DFT results

formula & symmetry & system & theory & work function [eV] \\
\hline
In-Sn-Bi compound In2SnBi & P4mm & (110) surface plane & r2SCAN+rVV10 & 4.06 \\
Na-Cu-Cd compound NaCu4Cd7 & P4/mbm & (101) surface plane & PBEsol & 3.92 \\
Fe-Rh-Zn compound FeRh2Zn & P4/mmm & (103) surface plane & r2SCAN & 4.41 \\
Na6SrTh6F30 (sodium strontium thorium fluoride) & R-3 & (0001) surface plane & r2SCAN+rVV10 & 2.13 \\